| Formula | Space group | Case | Functional | Remark | Ballistic electrical conductance per unit width with a rigid -0.2 eV shift of the Fermi level [G₀/nm] | Ballistic electrical conductance per unit width with a rigid -0.1 eV shift of the Fermi level [G₀/nm] | Ballistic electrical conductance per unit width with a rigid +0.1 eV shift of the Fermi level [G₀/nm] | Ballistic electrical conductance per unit width with a rigid +0.2 eV shift of the Fermi level [G₀/nm] |
|---|---|---|---|---|---|---|---|---|
| Os2Al3 | #139 | freestanding 0.88 nm (110) film, 4-monolayer film, J ∥ [1-1-1], 300 K | PBEsol on rescaled r2SCAN geometries | not checked against measurements | 6.19 | 6.63 | 5.17 | 4.19 |